Simulation summary

## InGaZnO4 in the amorphous phase, Zn atom (neighbours O at 1.90, 1.91 and 2.03 Å; H at 1.80 Å; nearest metal Ga at 3.07 Å; 1.8 Å from the defect) at an O vacancy holding one H (charge +1; as H on metal; the missing O was bonded to 1 In, 1 Ga and 1 Zn; nearest metals Zn at 1.9 Å, Ga at 2.0 Å, In at 2.2 Å, Ga at 2.6 Å and Ga at 2.9 Å)
LAK on r2SCAN geometries results
remark: such values missed their lab check; a learned potential made the glass
C_Q(⁶⁷Zn): 19.6 MHz
EFG tensor asymmetry: 0.83